Within r2SCAN+D3(BJ), cubic IrAsS (space group P2$_{1}$3, cubic) (at the lattice parameters of IrSbS) is found to have a static relative permittivity of 18.4. tetragonal LiScS$_{2}$ (space group I4$_{1}$/amd, tetragonal) was studied in DFT-HSE06, where its calculated VBM–CBM gap equals 2.28 eV. In2Si (space group I4/mcm) (on the lattice of In2Al) was studied in DFT-PBEsol, where its lowest zone-centre optic mode frequency (negative when imaginary) equals 31.05 cm-1. orthorhombic zirconium fluoride (space group Fdd2, orthorhombic) was studied in DFT-r2SCAN (remark: without LO-TO splitting), where its ω$_{max}$(Γ) equals 660 cm-1. Within DFT-r2SCAN, tetragonal ordered Mg$_{0.25}$Zn$_{0.75}$O (space group P$\bar{4}$m2, tetragonal) (at the lattice parameters of CdZn$_{3}$O$_{4}$) is found to have a mean nearest-neighbour (NN) spacing of 2.023 angstrom and a mean distance between the magnesium site and the 4 closest atoms of 2.021 angstrom. Within DFT-PBEsol, Ir2Cu2Ni (space group C2/m) (remark: doubtful: it relaxed to a cell whose proportions differ from the given one's by over 8%) is found to have a lowest zone-centre optic mode frequency (negative when imaginary) of 70.51 cm-1. tetragonal AlHfBi (space group P4/nmm, tetragonal) was studied in DFT-r2SCAN, where its electronic density of states near the Fermi level (within about 0.2 eV) equals 0.328 states/eV per atom. tetragonal AuBiF$_{4}$ (space group I4$_{1}$/amd, tetragonal) was studied in r2SCAN+D4, where its lowest zone-centre optic mode frequency (negative when imaginary) equals -35.85 cm-1, its one-third of the trace of the high-frequency dielectric tensor equals 3.604, its orientationally averaged refractive index in the long-wavelength limit equals 1.899 and its n$_{e}$ − n$_{o}$ equals 0.004. Within DFT-PBEsol, tetragonal zirconium oxide is found to have a one-third of the trace of the high-frequency dielectric tensor of 5.591, an orientationally averaged refractive index in the long-wavelength limit of 2.365 and a n$_{e}$ − n$_{o}$ of -0.130. In experiments on ZrO2 (P42/nmc), the electronic permittivity is 4.9 (tetragonal, orientation average). In experiments on ZrO2 (phase not stated), the size of the birefringence is 0.07. In experiments on ZrO2 (tetragonal, P42/nmc), the refractive index is 2.05 (film, visible region, approximate). Within DFT-r2SCAN, trigonal K$_{2}$BaMnBr$_{6}$ (space group P$\bar{3}$m1, trigonal) is found to have a cell volume per atom of 39.9 Å³/atom. monoclinic GaAl$_{3}$As$_{3}$Sb (space group Cm, monoclinic) (-1.5% (100) biaxial strain) was studied in DFT-HSE06, where its calculated VBM–CBM gap equals 1.38 eV. rhombohedral Hf$_{2}$TiSe$_{6}$ (space group R$\bar{3}$, rhombohedral) (-3% (0001) biaxial strain) was studied in rVV10, where its lowest zone-centre optic mode frequency (negative when imaginary) equals 56.69 cm-1. tetragonal Lu$_{2}$VAsO$_{8}$ (space group I$\bar{4}$m2, tetragonal) was studied in SevenNet-l3i5 (machine-learned potential), where its G$_{H}$ equals 55.53 GPa, its Young's modulus (Voigt–Reuss–Hill average) equals 146.7 GPa, its elastic constant C$_{11}$ equals 239.9 GPa, its elastic constant C$_{12}$ equals 51.57 GPa, its elastic constant C$_{13}$ equals 91.05 GPa and its elastic constant C$_{33}$ equals 299.9 GPa. tetragonal ordered SrGa$_{1.5}$Al$_{2.5}$ (space group P$\bar{4}$m2, tetragonal) was studied in HISS, where its calculated VBM–CBM gap equals 0.00 eV. Within DFT-PBEsol, trigonal SrRh$_{2}$P$_{2}$ (space group P3$_{2}$21, trigonal) is found to have a heat of formation of -1.04 eV per atom. Within DFT-PBEsol, orthorhombic indium(III) antimonide (space group Cmcm, orthorhombic) (+2.4% (010) biaxial strain) (remark: doubtful: it relaxed to a cell whose proportions differ from the given one's by over 8%) is found to have a lowest zone-centre optic mode frequency (negative when imaginary) of 15.47 cm-1. tetragonal CaAuZn$_{2}$Sn (space group I4mm, tetragonal) was studied in WC, where its calculated VBM–CBM gap equals 0.00 eV. Within r2SCAN+rVV10, Sn2Pb4SiO8 (space group I-4m2) (remark: doubtful: the cell and its end members may not have kept one structure) is found to have a ΔH$_{mix}$ relative to Sn$_{6}$SiO$_{8}$ (F$\bar{4}$3m) and Pb$_{6}$SiO$_{8}$ (F$\bar{4}$3m) of -14.10 meV atom⁻¹. tetragonal Tl$_{2}$TeCl$_{2}$Br$_{4}$ (space group I4/m, tetragonal) was studied in DFT (LDA), where its heat of formation equals -0.88 eV per atom. rhombohedral PtPbF$_{6}$ (space group R$\bar{3}$, rhombohedral) was studied in DFT-r2SCAN, where its static relative permittivity equals 9.1. Within mTASK, monoclinic HgAlSBr (space group Cm, monoclinic) is found to have a harmonic average of the effective mass of holes over crystal directions of 0.987 m_e. ScZn2 (space group P-3m1) was studied in DFT-HSE06, where its heat of formation equals -0.31 eV per atom. Within DFT-r2SCAN, tetragonal CdSn$_{4}$SeTe$_{4}$ (space group I4mm, tetragonal) is found to have an electronic density of states near the Fermi level (within about 0.2 eV) of 0.090 states/eV per atom. Within BEEF-vdW, tetragonal Fe$_{2}$CuPt (space group P4/mmm, tetragonal) (remark: doubtful: the cell and its end members may not have kept one structure) is found to have a ΔH$_{mix}$ relative to Fe$_{3}$Pt (Pm$\bar{3}$m) and Cu$_{3}$Pt (Pm$\bar{3}$m) of 12.02 meV atom⁻¹. Li2SnGeSe3S (space group Cm) (+1.6% biaxial strain in the (100) plane, other dimensions held) was studied in DFT-r2SCAN, where its calculated smallest direct gap equals 1.903 eV. Within DFT-r2SCAN, GeSSe (space group Cc) is found to have a lowest zone-centre optic mode frequency (negative when imaginary) of 69.79 cm-1, a lattice thermal conductivity (κ$_{xx}$ + κ$_{yy}$ + κ$_{zz}$)/3 at 300 K of 5.331 W/mK and an average κ$_{L}$ at 300 K (isotopically pure) of 5.516 W/mK. Within DFT-r2SCAN, rhombohedral AgKH$_{2}$ (space group R3m, rhombohedral) is found to have a lowest zone-centre optic mode frequency (negative when imaginary) of -505.4 cm-1, a one-third of the trace of the high-frequency dielectric tensor of 5.168 and an orientationally averaged refractive index in the long-wavelength limit of 2.273. Within DFT-r2SCAN, tetragonal BaZnCd$_{3}$ (space group I4mm, tetragonal) (at the lattice parameters of BaZnIn$_{3}$) is found to have a lowest zone-centre optic mode frequency (negative when imaginary) of 49.70 cm-1. LiYPtSi (space group F-43m) was studied in B3LYP, where its calculated smallest direct gap equals 2.259 eV. Within r2SCAN+D3(BJ), rhombohedral magnesium gallium selenide (space group R$\bar{3}$m, rhombohedral) (at the lattice parameters of MgAl$_{2}$Se$_{4}$) is found to have a lowest zone-centre optic mode frequency (negative when imaginary) of 35.80 cm-1. Within DFT-HSE06, monoclinic ordered Ga$_{0.4}$Sc$_{0.6}$N (space group C2/m, monoclinic) is found to have a cell volume per atom of 10.6 Å³/atom. tetragonal TiAuIn$_{2}$ (space group P4/mmm, tetragonal) (uniaxial strain ∥ [001]: -3.6%) was studied in DFT-HSE06, where its electronic density of states near the Fermi level (within about 0.2 eV) equals 0.420 states/eV per atom, its Fermi velocity averaged over the Fermi surface equals 5.235 10⁵ m/s, its strain energy E$_{s}$ equals 8.794 meV atom⁻¹ and its uniaxial tensile stress (negative in compression) equals -4.130 GPa.